Computed values

Ag2Ba2Bi2S3Se3 (Pm, No. 6) | r²SCAN | mean distance from the Ba site to its 10 nearest neighbours 3.446 Å